transition-state theory on optB88-vdW//r²SCAN+rVV10 run on bare amorphous HfO2, reaction [C4H9S]* + Ru(tmm)(CO)3 → [C4H9S]Ru(tmm)(CO)2* + CO (Ru(tmm)(CO)3 = tricarbonyl(trimethylenemethane)ruthenium) at a full inhibitor layer of butanethiol (bound by BuSH → C4H9S* + H*; 0.8 per nm²), 1.19 nm² cell, gas at 10 Pa (remark: not checked against measurements; one patch of a glass that a learned potential made; with estimated vibrations) finished: log10 k in s⁻¹ for the product desorption step at 250 °C = 12.9
transition-state theory on rev-vdW-DF2//r²SCAN+rVV10 run on a-SiO2 with a surface OH coverage of 4.1 per nm², reaction O-H* + Ru(EtCp)2 → O-Ru(EtCp)* + EtCpH (Ru(EtCp)2 = bis(ethylcyclopentadienyl)ruthenium) at a full inhibitor layer of 1,2,4-triazole (bound by triazole + OH* → C2H2N3* + H2O; 3.4 per nm²), less one molecule per cell,, supercell area 1.45 nm², p_gas = 10 Pa (remark: not checked against measurements; one patch of a glass that a learned potential made; the slab has a lower form; with estimated vibrations) finished: log10 k in s⁻¹ for the product desorption step at 250 °C = 10.1